First-principles data

r2SCAN+rVV10 predicts that R-3 MgPSe3(0001) on P42/mnm MnO2(110) has a work of separation (WoS) of 0.336 J m-2, a minimum interfacial distance of 3.09 angstrom and an interface dipole potential step ΔV of -1.06 eV. r2SCAN+rVV10 with HSE06 band edges predicts that monoclinic Pb₂O₃ (100) with a cubic Co₂MnSi (110) overlayer (remark: this method failed a lab check: a barrier's change between two metals on one substrate) has a Schottky barrier Φn of 0.954 eV and a Schottky barrier Φp of 1.03 eV. r2SCAN+rVV10 with HSE06 band edges gives the rhombohedral CdCN₂ (011̄2)/orthorhombic Bi₂MoO₆ (110) interface a valence band offset of CdCN₂ with respect to Bi₂MoO₆ of 1.11 eV and a conduction band offset of CdCN₂ with respect to Bi₂MoO₆ of 1.66 eV. DFT (r2SCAN) gives GaMn₃Cr₂ (#164) (spin polarisation off) a theoretical energy band gap of 0.00 eV. r2SCAN+rVV10 gives an orthorhombic Rb₂S₃ (110)/hexagonal GaN (101̄0) stack, lattice match 2 a work of separation (WoS) of 0.562 J m-2, a minimum interfacial distance of 2.35 angstrom and an interface dipole potential step ΔV of -1.95 eV. r2SCAN+rVV10 gives an orthorhombic NdScO₃ (001)/cubic BaSnO₃ (110) stack a work of separation (WoS) of 3.19 J m-2, a minimum interfacial distance of 2.07 angstrom and an interface dipole potential step ΔV of -0.485 eV. r2SCAN+rVV10 with HSE06 band edges predicts that the orthorhombic ScAlO₃ (100)/cubic Y₂Ti₂O₇ (110) interface has a valence band offset of ScAlO₃ with respect to Y₂Ti₂O₇ of -0.451 eV and a conduction band offset of ScAlO₃ with respect to Y₂Ti₂O₇ of 1.58 eV. r2SCAN+rVV10 predicts that a trigonal SnSe₂ (0001)/triclinic Bi₄O₇ (010) stack has a work of separation (WoS) of 0.261 J m-2, a minimum interfacial distance of 3.47 angstrom and an interface dipole potential step ΔV of 1.21 eV. r2SCAN+rVV10 gives a tetragonal CuAlS₂ (110)/cubic La₂Zr₂O₇ (110) stack a work of separation (WoS) of 0.916 J m-2, a minimum interfacial distance of 1.75 angstrom and an interface dipole potential step ΔV of 1.60 eV. r2SCAN+rVV10 gives a hexagonal LaGa₂ (0001)/W (110) (Im3̄m) stack a work of separation (WoS) of 3.72 J m-2, a minimum interfacial distance of 2.64 angstrom and a contact potential of -0.738 eV. r2SCAN+rVV10 with HSE06 band edges predicts that Pa-3 CuS2(100) on P4/nmm BaHfN2(001) (remark: this method failed a lab check: a barrier's change between two metals on one substrate) has a Schottky barrier Φn of 1.80 eV and a Schottky barrier Φp of 0.340 eV. r2SCAN+rVV10 gives an orthorhombic PdS₂ (001)/tetragonal BaTiO₃ (100) stack a work of separation (WoS) of 0.750 J m-2, a minimum interfacial distance of 2.67 angstrom and an interface dipole potential step ΔV of -0.638 eV. r2SCAN+rVV10 predicts that an orthorhombic NiSb₂ (110)/orthorhombic CaZrO₃ (001) stack (remark: this method failed a lab check: work of separation) has a work of separation (WoS) of 0.795 J m-2. r2SCAN+rVV10 gives a TiSi₂ (111) (Fddd)/orthorhombic SrSn (010) stack a work of separation (WoS) of 1.26 J m-2, a minimum interfacial distance of 2.83 angstrom and a contact potential of 2.48 eV. r2SCAN+rVV10 predicts that a monoclinic NbAs₂ (001)/hexagonal MoS₂ (0001) stack has a minimum interfacial distance of 2.43 angstrom and an interface dipole potential step ΔV of -0.751 eV. r2SCAN+rVV10 predicts that a tetragonal Ta₂Se (001)/cubic GaSb (110) stack (remark: this method failed a lab check: work of separation) has a work of separation (WoS) of 0.295 J m-2. r2SCAN+rVV10 gives a trigonal MgCl₂ (0001)/6H SiC (0001)B stack a work of separation (WoS) of 0.232 J m-2, a minimum interfacial distance of 2.76 angstrom and an interface dipole potential step ΔV of -1.01 eV. r2SCAN+rVV10 gives a monoclinic Pt₆Si₅ (001)/cubic ZrO₂ (111) stack a minimum interfacial distance of 1.68 angstrom and an interface dipole potential step ΔV of 0.390 eV. r2SCAN+rVV10 gives a tetragonal ZnSb₂O₆ (101)/rhombohedral Al₂O₃ (011̄2) stack a work of separation (WoS) of 1.54 J m-2, a minimum interfacial distance of 1.78 angstrom and an interface dipole potential step ΔV of 0.978 eV. DFT (r2SCAN) predicts that InAuCa(1 1 2) (#62) has a γ_surf of 0.83 J m-2. r2SCAN+rVV10 gives Fd-3m NdPt2(100) on Fm-3m Cu(100), fit 2 a work of separation (WoS) of 2.86 J m-2, a minimum interfacial distance of 2.48 angstrom and a contact potential of -0.221 eV. r2SCAN+rVV10 predicts that a monoclinic TaAs₂ (201̄)/cubic CoSi₂ (111) stack has a work of separation (WoS) of 1.88 J m-2, a minimum interfacial distance of 2.36 angstrom and a contact potential of 0.239 eV. r2SCAN+rVV10 with HSE06 band edges predicts that the rhombohedral MoS₂ (0001)/tetragonal CuGaSe₂ (101) interface has a valence band offset of MoS₂ with respect to CuGaSe₂ of -0.457 eV and a conduction band offset of MoS₂ with respect to CuGaSe₂ of -0.410 eV. r2SCAN+rVV10 with HSE06 band edges gives cubic AlSb (110) with a cubic NdSe (100) overlayer (remark: this method failed a lab check: a barrier's change between two metals on one substrate; 4f levels left out) a Schottky barrier Φn of 1.15 eV and a Schottky barrier Φp of 0.402 eV. r2SCAN+rVV10 gives a cubic Na₃OCl (110)/tetragonal CuInSe₂ (101) stack a work of separation (WoS) of 0.801 J m-2, a minimum interfacial distance of 2.03 angstrom and an interface dipole potential step ΔV of -2.58 eV. r2SCAN+rVV10 predicts that a W (110) (Im3̄m)/tetragonal Ni₂B (110) stack has a work of separation (WoS) of 5.27 J m-2, a minimum interfacial distance of 2.33 angstrom and a contact potential of 0.142 eV. r2SCAN+rVV10 predicts that Fm-3m HoAs(100) on R3c BaB2O4(11-20) (remark: this method failed a lab check: work of separation) has a work of separation (WoS) of 0.771 J m-2. HSE06+SOC gives the AlGaSb (18.75% Al)/InAs heterojunction grown on InAs(001) a conduction band offset of InAs with respect to Al₀.₁₈₇₅Ga₀.₈₁₂₅Sb of -1.04 eV, a valence band offset of Al₀.₁₈₇₅Ga₀.₈₁₂₅Sb with respect to InAs of 0.525 eV, a theoretical bandgap of Al₀.₁₈₇₅Ga₀.₈₁₂₅Sb of 0.810 eV and a theoretical bandgap of InAs of 0.300 eV. r2SCAN+rVV10 with HSE06 band edges predicts that cubic SrTiO₃ (100) with a cubic Fe₄N (100) overlayer (remark: this method failed a lab check: a barrier's change between two metals on one substrate) has a Schottky barrier Φn of 0.513 eV and a Schottky barrier Φp of 2.82 eV. r2SCAN+rVV10 with HSE06 band edges predicts that Pna21 ZnSiN2(100) on P63mc AlN(10-10) has a valence band offset of ZnSiN₂ with respect to AlN of 0.494 eV and a conduction band offset of ZnSiN₂ with respect to AlN of -0.271 eV. hybrid DFT (HSE06) gives Hf₂Ba₃O₇ (#139) a theoretical smallest valence-to-conduction band separation at the same k-point of 5.29 eV and a theoretical Eg (with SOC) of 5.17 eV. r2SCAN+rVV10 with HSE06 band edges gives the tetragonal Ag₂BaGeS₄ (001)/cubic PbS (100) interface a valence band offset of Ag₂BaGeS₄ with respect to PbS of -0.688 eV and a conduction band offset of Ag₂BaGeS₄ with respect to PbS of 0.495 eV.